Calculated properties

an O vacancy with added Cl near the interface of amorphous HfO2 on amorphous In2O3, 0.0 Å into the amorphous HfO2 from interface 1 / HSE06 hybrid DFT (remark: one site in one model; a lower structure may be missing; not checked against measurements) / reaction energy of passivation with Cl2 as the atomic reservoir, EF at midgap of amorphous In2O3 (negative if exothermic) 0.35 eV / ΔE of the reaction defect + HCl → passivated defect + 1/2 H2 at EF = midgap of amorphous In2O3 (ΔE < 0 exothermic) 1.33 eV
clean W(110) surface, surface W atom (bonded to 10 W, and to N of the adsorbate; 0.1 Å above the adsorbate-free surface's top heavy atom) beside intact adsorbed NMe3, coverage 0.88 per nm² / r2SCAN on r2SCAN+rVV10 geometries / Bader atomic charge q(W) in the electronic ground state 0.21 e / QTAIM charge of W in the presence of the core hole, including the hole's charge -0.36 e
dried amorphous SiO2, with strained, exposed Si and 1.4 free OH per nm², C atom (bonded to 2 H, C and S) of intact adsorbed HexSH, coverage 0.69 per nm² / r2SCAN ΔSCF on r2SCAN+rVV10 geometries (remark: its lab check passed, but had no case like this; one small patch, and a learned potential made the glass; the surface is metastable, as it has a lower form) / C 1s core-level binding energy (CLBE, from the surface's pre-adsorption vacuum level, aligned to one measured peak) 292.14 eV
gaseous CHFCl2⁻, doublet, in loosely held pieces, anion of: dichlorofluoromethane / ωB97X-D3(BJ) / net Hirshfeld charge on the C atom -0.03 e / net Hirshfeld charge on the H atom 0.04 e / net Hirshfeld charge on the F atom -0.11 e / minimum Hirshfeld charge on a single Cl atom -0.81 e / most positive stockholder (Hirshfeld) charge of any Cl atom -0.09 e / net Hirshfeld spin population at the C site 0.69
bare Ru(0001), reaction [C5H14NSi]* + HfCp2Cl2 → Cl* + [C5H14NSi]Hf(C5H5)2Cl* (HfCp2Cl2 = dichlorobis(cyclopentadienyl)hafnium) at a full inhibitor layer of (dimethylamino)trimethylsilane (bound by SiMe3(NMe2) → SiC5H14N* + ½ H2; 1.9 per nm²), 1.57 nm² cell / r2SCAN+rVV10 (remark: not checked against measurements) / reaction energy before product desorption, relative to the separated reactants 0.03 eV
IGZO (P2/m), V_In, Ga and Zn ordered in rows, charge -2, spin 1/2, on the In site with 6 O at a mean 2.19 Å, about Cs symmetry, nucleus: In with 6 O at 2.13 to 2.23 Å, 5.07 Å from the atom with the most spin, mean of 2 alike / DD-PBE0 on HSE06 geometries / net spin within the atom's Voronoi cell 0.000 electrons
In3AlAs4 (P-43m), Y on In's site, an ordered alloy / DD-RSH-CAM / Y–As nearest-neighbour bond length for charge 0 2.73 Å / off-center displacement of Y (charge state 0) 0.02 Å
unimolecular decomposition of BH2(OH)(g) to BH(OH)(g) and H(g) / PBE0-D3(BJ)//ωB97X-D3(BJ) (remark: not checked against measurements) / BDE(0 K) 4.24 eV
reactant complex (RC) for the ligand-exchange reaction SiHCl3 + Al(C2H5)3 → SiCl3CH2CH3 + AlH(C2H5)2 in the gas phase, singlet / ωB97X-D3(BJ) / silicon–hydrogen distance for the bond that the reaction cleaves 1.46 Å / Mayer bond index of the Si-H bond that the reaction cleaves 0.93 / aluminum–carbon distance for the bond that the reaction cleaves 1.97 Å / Mayer bond index of the Al-C bond that the reaction cleaves 1.05 / Si-C bond distance (bond that forms during the reaction) 3.66 Å / silicon-carbon bond order from Mayer analysis for the bond that the reaction forms 0.00
product complex of the gas-phase reaction Hf(CH3)2Cp2 + SiH(NH2)3 → HfH(CH3)Cp2 + Si(CH3)(NH2)3, singlet; second reactant: a molecular model of a hydride on nitride; surface modeled: silicon nitride / ωB97X-D3(BJ) / entropy difference ΔS vs. free reactants (298 K, 1 bar) -203.3 J/(mol K) / d(Hf–N) of the additional bond between the reactants 2.45 Å / Mayer bond index of the additional Hf–N bond joining the two reactants 0.39 / q_Hirshfeld (first reactant fragment) -0.06 e
the gas-phase reaction GaMe2(NiPr2) → GaMe2 + NiPr2 / a collision-limit estimate on r2SCAN-D4//PBE0-D3(BJ) (remark: not checked against measurements) / maximum possible log10 k∞ at 200 °C, k∞ in s⁻¹ -13.1 / maximum possible log10 k∞ at 300 °C, k∞ in s⁻¹ -7.3 / maximum possible log10 k∞ at 400 °C, k∞ in s⁻¹ -3.3
Gd- and Nb-codoped o-Hf0.5Zr0.5O2 (Pca2₁), Gd at 12.5% and Nb at 12.5% of the cation sublattice, stress-free, one quasi-random Hf12Zr12Gd4Nb4O64 cell, uniform polarization reversal with oxygen crossing the cation planes, through Pbcm / DFT (PBEsol) (remark: not checked against measurements) / polarisation switching barrier 122.1 meV per formula unit / energy of the switched state relative to the initial state, with the dopant sites unchanged 0.8 meV per formula unit / Ps along c (ΔP/2) 66.7 μC cm⁻²